Calculated properties

Crystal & Symmetry & Method & Elastic stiffness coefficient c$_{44}$ [GPa] \\
\hline
hexagonal ZrMoN$_2$ & P$\bar{6}$m2 & PET-MAD-S 1.6 (machine-learned potential) & 143.2 \\